crystal; space group; case; functional; remark; result; observed
chalcopyrite copper gallium sulfide; -; -1% [110] uniaxial strain; GGA-PBEsol; -; calculated band gap 0.73 eV; unstrained CuGaS2 (chalcopyrite, I-42d): band gap = 2.43 eV (direct)
NbSiSe; P4/nmm; ε_biax = +1.6% in the (001) plane, all other strains zero; HSE06+D3(BJ); -; density of states within about 0.2 eV of the Fermi level 0.280 states/eV per atom; -
Mg5CrNi2O8; P4/mmm; -; r2SCAN+rVV10; -; formation energy -2.42 eV per atom; -
WCoNi6; Fmmm; -; EAM (force field); -; volume 11.4 Å³ per atom; -
WRh; Amm2; -; HSE06; -; density of states within about 0.4 eV of the Fermi level 0.650 states/eV per atom; -
HfTa3V4; Cmmm; constrained to the HfTa3Nb4 lattice; GGA-PBEsol; -; density of states within about 0.2 eV of the Fermi level 1.907 states/eV per atom; -
GaAlPSb; P2/m; -; PET-OMAD-S (machine-learned potential); without LO-TO splitting; highest zone-center phonon frequency 406 cm⁻¹; -
Ta3TeSe5; Cm; -; rVV10; doubtful; density of states within about 0.2 eV of the Fermi level 0.410 states/eV per atom; -